DFT results

Calculations on Rh(CH2CHCHCH)Cp adsorbed on Rh(100) with rev-vdW-DF2 (remark: an adsorbate's ring lies on the surface, and has nearly left its metal) yield a shortest bond from adsorbate Rh to surface Rh of 2.52 angstrom, a d_min(C–Rh), adsorbate C to surface Rh of 2.06 angstrom, a longest C-C bond length in the adsorbate of 1.48 angstrom and a maximum Rh–C bond distance in the adsorbate of 2.09 angstrom.